Simulation summary

orthorhombic Pd6SbZn5 (space group No. 65)
functional: DFT (r2SCAN)
CIELAB lightness L*: 76
a* coordinate in CIELAB color space: 6
colour coordinate b*: 3
C*: 7

triclinic CdF8HgNa2 (space group No. 2)
functional: DFT (r2SCAN)
volume per atom: 13.4 Å³/atom

BiBO3 (space group Pna21)
functional: DFT (r2SCAN)
nearest-neighbour bond length d(B–O): 1.36 Å
nearest-neighbour bond length d(Bi–O): 2.21 Å

tetragonal Ga3GeLa2Pt4 (space group No. 115)
functional: DFT (r2SCAN)
DOS at the Fermi level (SOC included): 0.52 per eV per atom